Q: What does RPBE ΔSCF on r²SCAN+rVV10 geometries give for a surface Mo atom (bonded to 10 Mo, and to 2 Cl of the adsorbate; 0.2 Å above the adsorbate-free surface's top heavy atom) beside the adsorbed product of the step WCl4* → WCl3* + Cl* (earlier: WCl5 dissociates at its bond to Cl) on clean Mo(110) surface (adsorbed at a surface density of 0.89 × 10¹⁴ per cm²) (remark: its lab check passed, but had no case like this; the product may have lower forms)?
A: The Mo 3d5/2 core-level binding energy relative to EF (calibrated against one experimental peak) is 227.90 eV and the XPS chemical shift of Mo 3d5/2 from the substrate component is 0.00 eV.